DFT results

Formula, Symmetry, Method, Remark, Cell volume per atom [Å³ per atom]
HfNH, "F-43m, No. 216", r2SCAN, -, 10.0
MoZrSi6, "P4/mmm, No. 123", PBEsol, -, 14.5
chromium(II) oxide, "P4_2/mmc, No. 131", r2SCAN, not the ground state, 11.7
ordered PbS0.5Se0.5, "R-3m, No. 166", MS0, -, 27.8